PET-OMat-S (machine-learned potential) run on PdAu3In3Sn3 in P3m1, no. 156 (remark: without LO-TO splitting) finished: top zone-centre optical mode = 155 cm-1
MS0 run on ordered PbS0.625Se0.375 in Pm, no. 6, As dopant on a S site (site 2 of 5), 1 in 10 (remark: doubtful: it includes the strain energy of another functional's geometry) finished: substitutional energy = 1.56 eV
DFT-r2SCAN run on AcOCl in P4/nmm, neutral Cl vacancy, 24-atom cell finished: net spin magnetisation per cell = 0.999 Bohr magnetons, max. atomic spin moment m_s = 0.028 Bohr magnetons
DFT-PBEsol run on ScIr2Ga4 in R-3m, no. 166 finished: heat of formation = -0.64 eV per atom